At the DFT (PBEsol) level, the (0001) surface of MgIr2Sn2 (P-3m1) (10.8 Å film) shows a surface energy of 0.93 J/m². At the DFT (PBEsol) level, MnInF3 (C2/m) (remark: not the ground state; doubtful: it relaxed to a cell whose proportions differ from the given one's by over 8%) shows a volume of 16.5 Å³ per atom.